| Compound | Symmetry | System | Functional | Remark | Result |
|---|---|---|---|---|---|
| SnGe2SiO8 | Pmmm | - | PBE+D3(BJ) | - | directionally averaged hole effective mass (harmonic mean) 1.452 m_e |
| TiSi3C4 | P3m1 | - | DFT-r2SCAN | - | directionally averaged hole effective mass (harmonic mean) 0.701 m_e |
| Pb2TiSnO6 (lead titanium tin oxide) | Amm2 | - | DFT-PBE | doubtful: the cell's symmetry or starting geometry may have kept it from a lower structure | directionally averaged hole effective mass (harmonic mean) 0.635 m_e |
| CdGeO2 | P4/nmm | - | r2SCAN+rVV10 | doubtful | directionally averaged hole effective mass (harmonic mean) 1.603 m_e |
| ZnSnO2 (zinc tin oxide) | P4mm | - | LDA+U | doubtful | directionally averaged hole effective mass (harmonic mean) 1.073 m_e |
| HfSiC2 | Cm | - | DFT-PBEsol | doubtful: the gap is so narrow that the bands may be inverted | directionally averaged hole effective mass (harmonic mean) 1.782 m_e |
| defect chalcopyrite CdGa2Se4 | - | +4.5% biaxial strain in the (001) plane, other dimensions held | DFT (LDA) | doubtful | directionally averaged hole effective mass (harmonic mean) 0.311 m_e |
| Li2BiNbO6 | R-3 | - | DFT-r2SCAN | - | directionally averaged hole effective mass (harmonic mean) 2.114 m_e |
| W2MoO9 (tungsten molybdenum oxide) | Cmmm | - | DFT-PBE | doubtful | directionally averaged hole effective mass (harmonic mean) 1.944 m_e |
| MoSeTe | - | 2D sheet, -0.75% uniaxial strain in its plane, at right angles to a shortest lattice vector | DFT-PBE | - | directionally averaged hole effective mass (harmonic mean) 0.834 m_e; strain energy 0.602 meV atom⁻¹; uniaxial stress as force per unit width (positive for tension) -0.693 N/m |
| ScGaAl2N4 (scandium gallium aluminum nitride) | P-42m | - | DFT (LDA) | - | directionally averaged hole effective mass (harmonic mean) 2.633 m_e |
| Ga3Al2Sb5 (gallium aluminum antimonide) | Imm2 | - | DFT-PBE | - | directionally averaged hole effective mass (harmonic mean) 0.091 m_e |
| AlB3N4 | Imm2 | - | GFN1-xTB (tight binding) | doubtful: it relaxed to a cell whose proportions differ from the given one's by over 8% | directionally averaged hole effective mass (harmonic mean) 1.351 m_e |
| beta-CsSnI3 | - | - | DFT-PBEsol | - | directionally averaged hole effective mass (harmonic mean) 0.086 m_e |
| GeSiO4 | C2 | - | DFT-PBE | doubtful | directionally averaged hole effective mass (harmonic mean) 3.514 m_e |
| Zr2SSe3 | P-3m1 | - | SCAN | - | directionally averaged hole effective mass (harmonic mean) 0.296 m_e |
| RbCa2AsSe | I-4m2 | - | DFT-PBE | - | directionally averaged hole effective mass (harmonic mean) 1.337 m_e; C11 24.94 GPa; C12 21.41 GPa; C13 17.14 GPa; C33 49.77 GPa |
| GeZrTa2O8 | P-4m2 | - | DFT-PBE | - | directionally averaged hole effective mass (harmonic mean) 1.470 m_e |
| NiWO4 (nickel tungsten oxide) | P2/c | -3.6% uniaxial strain along [001] | DFT-r2SCAN | doubtful | directionally averaged hole effective mass (harmonic mean) 1.043 m_e |
| Li4Cl3Br | C2/m | -1.2% biaxial strain in the (010) plane | DFT-PBE | doubtful | directionally averaged hole effective mass (harmonic mean) 1.152 m_e |
| CdIn2SiO6 | I4/m | - | DFT (LDA) | doubtful: the gap is so narrow that the bands may be inverted | directionally averaged hole effective mass (harmonic mean) 1.181 m_e |
| ScY2Al3N6 (scandium yttrium aluminum nitride) | P3m1 | - | vdW-DF-C09 | - | directionally averaged hole effective mass (harmonic mean) 3.103 m_e |
| SrH4O3 | Pmc2_1 | +1.6% biaxial strain in the (100) plane | PBE+D3(BJ) | doubtful | directionally averaged hole effective mass (harmonic mean) 3.528 m_e |
| LuBiGa2O6 (lutetium bismuth gallium oxide) | P-3m1 | - | DFT-PBEsol | - | directionally averaged hole effective mass (harmonic mean) 1.469 m_e |